Within r2SCAN+U, Ni2Mn3O8 [C2/m] is found to have a maximum local moment m_max of 2.62 Bohr magnetons and an E(lowest non-FM order) − E(FM) of -48 meV per magnetic atom.
V2Pt [I4/mmm] was studied in r²SCAN, where its maximum local moment m_max equals 0.69 Bohr magnetons, its spontaneous magnetization equals 0.00 T, its abs(P(EF)) equals 0.0 % and its E(lowest non-FM order) − E(FM) equals -1 meV per magnetic atom.
Ba2SrCr2O8 [P1] was studied in r2SCAN+U, where its maximum local moment m_max equals 0.77 Bohr magnetons, its spontaneous magnetization equals 0.12 T and its E(lowest non-FM order) − E(FM) equals 1 meV per magnetic atom.
Mn6Fe3Ga [I41md] was studied in r²SCAN, where its maximum local moment m_max equals 3.62 Bohr magnetons, its spontaneous magnetization equals 1.25 T, its abs(P(EF)) equals 28 % and its E(lowest non-FM order) − E(FM) equals -127.1 meV per magnetic atom.
Co8Ni3Cu3 [R-3m] was studied in r²SCAN (remark: the magnetic order is undecided), where its maximum local moment m_max equals 1.97 Bohr magnetons, its spontaneous magnetization equals 1.28 T, its abs(P(EF)) equals 66 % and its E(lowest non-FM order) − E(FM) equals 0.0 meV per magnetic atom.
KCaMn2O5 [P4/mmm] was studied in r²SCAN (remark: the magnetic order is undecided), where its maximum local moment m_max equals 2.88 Bohr magnetons, its spontaneous magnetization equals 0.00 T and its E(lowest non-FM order) − E(FM) equals -3.7 meV per magnetic atom.
Within r²SCAN, CaMn2Ga2 [Immm] is found to have a maximum local moment m_max of 3.83 Bohr magnetons, a spontaneous magnetization of 0.00 T, an abs(P(EF)) of 0.0 % and an E(lowest non-FM order) − E(FM) of -130 meV per magnetic atom.
NaCo4Se4 [Cmmm] was studied in r²SCAN, where its maximum local moment m_max equals 2.11 Bohr magnetons, its spontaneous magnetization equals 0.00 T, its abs(P(EF)) equals 0.0 % and its E(lowest non-FM order) − E(FM) equals -18 meV per magnetic atom.
GdXeBr3 [I4132] was studied in r2SCAN+rVV10, where its maximum local moment m_max equals 6.97 Bohr magnetons, its spontaneous magnetization equals 0.00 T and its E(lowest non-FM order) − E(FM) equals -2 meV per magnetic atom.
EuTi2As2 [I4/mmm] was studied in PBE, where its maximum local moment m_max equals 6.75 Bohr magnetons, its spontaneous magnetization equals 0.00 T, its abs(P(EF)) equals 0.0 % and its E(lowest non-FM order) − E(FM) equals -3 meV per magnetic atom.
AgH2F4 [P21/c] was studied in r²SCAN, where its maximum local moment m_max equals 0.50 Bohr magnetons, its spontaneous magnetization equals 0.00 T and its E(lowest non-FM order) − E(FM) equals -69 meV per magnetic atom.
Within r²SCAN, Cr7Se9Br3 [Cm] is found to have a maximum local moment m_max of 3.11 Bohr magnetons, a spontaneous magnetization of 0.58 T and an E(lowest non-FM order) − E(FM) of 19 meV per magnetic atom.